Computed values

Compound	Symmetry	Case	Theory	Remark	Core-level Ta 4f binding-energy shift (relative to Ta on W's site at charge -1) [eV]	Initial-state part of the Ta 4f shift (relative to Ta on W's site at charge -1) [eV]	Final-state (screening) part of the Ta 4f shift (relative to Ta on W's site at charge -1) [eV]
2H-WS2	P63/mmc	complex of Ta replacing W and a S vacancy defect, 2H polytype, at the measured lattice, charge -1, atom: Ta with 5 S at 2.41 to 2.44 Å and 2 W at 3.04 Å, part of the defect	r²SCAN ΔSCF	such values missed their lab check, which had only other elements; the frozen core may make Ta's shifts 10 to 20% too large	0.06	0.12	-0.06